compound  symmetry  case  theory  result
InGa3N4  Cm  -0.5% biaxial strain in the (100) plane  GFN1-xTB (tight binding)  energy relative to the unstrained cell 0.395 meV/atom; mean in-plane stress, positive in tension -0.932 GPa
SeTe3W2  P3m1  -4.5% uniaxial deformation along [1-100]  rev-vdW-DF2  volume 23.5 Å³ per atom